Formula  Symmetry  System  Theory  Quadrupole coupling eQVzz/h of ¹¹⁵In [MHz]  Field-gradient asymmetry η  Net spin on the atom (in its Voronoi cell) [electrons]  Net s spin on the atom (in its PAW sphere) [electrons]  Net p spin on the atom (in its PAW sphere) [electrons]
bixbyite In2O3  Ia-3  Ga on In's site next to Mo on In's site, charge +1, spin 1, on the In site with 6 O at a mean 2.18 Å and the In site with 6 O at a mean 2.19 Å, about C1 symmetry, nucleus: In with 6 O at 2.13 to 2.27 Å, 3.33 Å from the atom with the most spin  HSE06  -121  0.81  0.007  0.006  0.002